DFT results

Q: What does HISS give for Al2CaS4 (I422) (remark: without LO-TO splitting)?
A: The highest Γ-point phonon frequency is 535 1/cm.

Task: estimate the PBEsol result for A15 W (+1% uniaxial strain along [110]) (remark: without LO-TO splitting).
Answer: highest Γ-point phonon frequency 254 1/cm

Task: estimate the PBEsol result for PbN3Cl (P2_1/m) (+0.8% uniaxial strain along [001]) (remark: without LO-TO splitting).
Answer: highest Γ-point phonon frequency 2085 1/cm

Q: What does PBEsol give for CoPt2Ni (P2/m) (+2.4% biaxial strain in the (001) plane) (remark: without LO-TO splitting)?
A: The highest Γ-point phonon frequency is 240 1/cm.

Task: estimate the PET-OMat-S (machine-learned potential) result for Mn2CaO5 (Pmmn) (remark: without LO-TO splitting).
Answer: highest Γ-point phonon frequency 687 1/cm

Task: estimate the PET-OMat-S (machine-learned potential) result for AgBi3S6 (P-1) (-0.8% uniaxial strain along [010]) (remark: without LO-TO splitting).
Answer: highest Γ-point phonon frequency 312 1/cm

Q: What does r2SCAN give for MnCu2GeSe3Te (Cm) (remark: without LO-TO splitting)?
A: The highest Γ-point phonon frequency is 250 1/cm.

Task: estimate the LDA result for Rb2SCl6 (Fm-3m) (on the lattice of Rb2SeCl6) (remark: without LO-TO splitting).
Answer: highest Γ-point phonon frequency 356 1/cm

Q: What does r2SCAN give for Li3Nb4 (P6/mmm) (remark: without LO-TO splitting)?
A: The highest Γ-point phonon frequency is 577 1/cm.

Task: estimate the r2SCAN result for spinel Al2CdO4 (Fd-3m) (remark: without LO-TO splitting).
Answer: highest Γ-point phonon frequency 791 1/cm

Q: What does PBEsol+D3 give for SnIn2CdN4 (I-42m) (remark: without LO-TO splitting)?
A: The highest Γ-point phonon frequency is 609 1/cm.

Task: estimate the r2SCAN result for ZnAs2 (Pna2_1) (on the lattice of ZnP2) (remark: without LO-TO splitting).
Answer: highest Γ-point phonon frequency 352 1/cm

Task: estimate the r2SCAN result for MgRb2SiS4 (I-42m) (remark: without LO-TO splitting).
Answer: highest Γ-point phonon frequency 509 1/cm

Task: estimate the r2SCAN result for CuAu-type InAgS2 (remark: without LO-TO splitting).
Answer: highest Γ-point phonon frequency 292 1/cm

Task: estimate the PET-OMat-S (machine-learned potential) result for NbHfCSb (P6_3mc) (remark: without LO-TO splitting).
Answer: highest Γ-point phonon frequency 575 1/cm

Task: estimate the PBEsol result for Al2WHf3 (P-3m1) (remark: without LO-TO splitting).
Answer: highest Γ-point phonon frequency 321 1/cm

Task: estimate the PBEsol result for Sn3GeSi (R3m) (+5.4% shear strain between [1-100] and [0001]) (remark: without LO-TO splitting).
Answer: highest Γ-point phonon frequency 352 1/cm

Q: What does PBEsol give for BiNa2H (I4mm) (remark: doubtful; without LO-TO splitting)?
A: The highest Γ-point phonon frequency is 1599 1/cm.

Task: estimate the HSE06 result for Zn2Sr3Ba (P4mm) (remark: without LO-TO splitting).
Answer: highest Γ-point phonon frequency 109 1/cm

Q: What does r2SCAN give for AlScN2 (P4/mmm) (at 3 GPa) (remark: without LO-TO splitting)?
A: The highest Γ-point phonon frequency is 666 1/cm.

Task: estimate the r2SCAN result for HfBa2Se4 (I4/mmm) (+1% biaxial strain in the (001) plane) (remark: without LO-TO splitting).
Answer: highest Γ-point phonon frequency 217 1/cm

Q: What does rVV10 give for Pt2Hf2Se7Te (P3m1) (remark: without LO-TO splitting)?
A: The highest Γ-point phonon frequency is 211 1/cm.

Q: What does rVV10 give for Bi4As2S3 (P-3m1) (remark: without LO-TO splitting)?
A: The highest Γ-point phonon frequency is 227 1/cm.

Task: estimate the r2SCAN result for Ni3N (P-6m2) (on the lattice of Mn3N) (remark: without LO-TO splitting).
Answer: highest Γ-point phonon frequency 573 1/cm

Task: estimate the r2SCAN result for TiAg2Li2S4 (C222) (remark: without LO-TO splitting).
Answer: highest Γ-point phonon frequency 427 1/cm

Task: estimate the PBEsol result for Zn2BeTe3 (Cmc2_1) (remark: without LO-TO splitting).
Answer: highest Γ-point phonon frequency 459 1/cm

Task: estimate the MACE-MPA-0 (machine-learned potential) result for AuGeTe4 (C2/m) (+1.2% biaxial strain in the (010) plane) (remark: without LO-TO splitting).
Answer: highest Γ-point phonon frequency 155 1/cm

Task: estimate the SevenNet-0 (machine-learned potential) result for BaRh3Al2 (P6/mmm) (remark: without LO-TO splitting).
Answer: highest Γ-point phonon frequency 350 1/cm

Q: What does PBEsol give for FeMn3Ti2 (R-3m) (remark: without LO-TO splitting)?
A: The highest Γ-point phonon frequency is 399 1/cm.

Task: estimate the PBEsol result for Cd3Sn3S4Se2 (P3m1) (on the lattice of Pb3Sn3S4Se2) (remark: doubtful: the cells may differ in a second way, such as a distortion that only some of them made, so their differences needn't come from the stated change; without LO-TO splitting).
Answer: highest Γ-point phonon frequency 209 1/cm

Task: estimate the PBEsol result for ScIn3N4 (P-43m) (remark: without LO-TO splitting).
Answer: highest Γ-point phonon frequency 608 1/cm

Q: What does r²SCAN+D3(BJ) give for TaSe2 (R-3m) (+2% biaxial strain in the (0001) plane) (remark: without LO-TO splitting)?
A: The highest Γ-point phonon frequency is 259 1/cm.